Compound & Method & Breaking Mo-F bond distance at the TS [Å] & Forming F-Si bond distance at the TS [Å] & TS imaginary mode frequency with a frozen slab (absolute value) [cm⁻¹] & net Bader charge of the adsorbate at the transition state [e] & ZPE correction to the forward barrier [eV] \\
\hline
MoF5* + SiH3* → MoF4* + SiH3F* step on the (110) surface of Mo5Si3 with Si termination & rev-vdW-DF2 & 2.84 & 2.97 & 45 & -1.88 & -0.08 \\